DFT results

AgAlS2 (Pna21) by HSE12s => electron band mass 0.24 mₑ
SnSb4Te7 (P-3m1) by vdW-DF2 (remark: doubtful: the gap is so narrow that the bands may be inverted) => electron band mass 0.12 mₑ
LuBiO₄ (P2₁/c) by r2SCAN+D3(BJ) => electron band mass 0.33 mₑ
Mg₅ZnSe₃Te₃ (P3m1) by DFT-HSE06 => electron band mass 0.20 mₑ
InAl3BN5 (R3m) by DFT-PBEsol => electron band mass 0.34 mₑ
C7H8O (P21) by r2SCAN+D3(BJ) => electron band mass 1.76 mₑ
Ga2Al2Te5Se (P1) by mBJ => electron band mass 0.28 mₑ
calcium metavanadate (C2/m), uniaxially strained by -0.5% along [010] by DFT-PBEsol (remark: doubtful) => electron band mass 4.62 mₑ
Cd2Mg4Se3S3 (P1) by DFT-PBEsol => electron band mass 0.19 mₑ
CuAgSc₂S₃Te (Cm), lattice fixed to that of CuAgAl₂S₃Te by DFT-HSE06 => electron band mass 0.63 mₑ
ZnN₆ (C2), -3% equibiaxial strain in (001), other strain components zero by optPBE-vdW (remark: doubtful) => electron band mass 1.52 mₑ
sulfur (C2/c) by rev-vdW-DF2 => electron band mass 0.39 mₑ
boron nitride (Fmm2), +3% shear, axes [100] and [010] by TASK => electron band mass 0.46 mₑ
Li2ZnGeS2Se2 (Fmm2) by DFT-PBEsol (remark: doubtful) => electron band mass 0.22 mₑ
Rb2SrCaAsP (Pm), +3% uniaxial strain along [100], other dimensions held by r2SCAN+D3(BJ) => electron band mass 0.26 mₑ
CBr₂Se₄ (Pna2₁), uniaxially strained by +1.5% along [010] by rVV10 (remark: doubtful: it relaxed to a cell whose proportions differ from the given one's by over 8%) => electron band mass 0.46 mₑ